DFT results

Calculations on Ag2CoAl in P4/mmm (at 6 GPa) with GGA-PBEsol yield a change in volume of -3.616 %.
Calculations on SiC in R3m (at 6 GPa) with GGA-PBEsol yield a change in volume of -3.457 %.